Simulation summary

DFT (r2SCAN) predicts that tetragonal intermetallic ScCrPt4Ga2 [#123] has a sizes of spin moments (with spin-orbit coupling, Cr) of 3.30 μB.